DFT results

MgZnSi2As4 (I-4); diffusion Monte Carlo on cohesion (with LDA's fixed nodes); cohesive energy by diffusion Monte Carlo: 3.25 eV per atom